DFT results

formula	space group	method	intrinsic resistivity at 300 K [μΩ·cm]
Sc3Rh2In3	P-62m	r²SCAN	26
NiRhZn4	I4/mmm, #139	GGA-PBEsol	8